Computed values

A tin dopant on an iron site in cubic Al3 Fe2 Si1 (Fd3̄m) (1-in-8 replacement) was studied in r2SCAN, where its cell parameter a equals 10.87 Å, its average distance from the dopant site to its 12 nearest neighbors equals 2.706 Å and its ΔV_atom/V_atom equals 5.841 %.
YVO4 (I41/amd) was studied in r2SCAN, where its cell parameter a equals 7.130 Å and its unit-cell parameter c equals 6.296 Å. Measurements on it find a = 7.12, c = 6.29 Å (zircon).